Computed values

1. (110)-oriented orthorhombic ordered Sn0.5Si0.5O2 surface (space group C222_1, orthorhombic), slab thickness = 15.4 Å: LDA E_vac − E_CBM 6.02 eV
2. monoclinic ordered W0.5Mo0.5S0.5Te1.5 (space group Cm, monoclinic), two-dimensional (2D) nanosheet, 1-layer: PBE+D3(BJ) (remark: doubtful) E_vac − E_CBM 3.99 eV
3. (11-20)-oriented trigonal Ga3As2Sb surface (space group P3m1, trigonal), slab thickness = 8.4 Å: LAK E_vac − E_CBM 3.79 eV
4. Hg2Zn3S5 (space group R3m), (11-20) surface, 3.9 Å film: PBEsol E_vac − E_CBM 3.88 eV